Computed values

Compound, Space group, Functional, Volume-normalized absorption cross section of a small nanosphere in water (400–700 nm) [μm²/μm³], Volume-normalized absorption cross section of a small nanosphere in water (700–1350 nm) [μm²/μm³]
Sr₂Rh₄PdSn₃, P-4m2, r2SCAN meta-GGA, 21, 6.0
ScCu4In, F-43m, r2SCAN meta-GGA, 15, 1.7
YAuIn, P63/mmc, r2SCAN meta-GGA, 19, 5.6
Pt₂VGa, P4/mmm, r2SCAN meta-GGA, 9.8, 4.4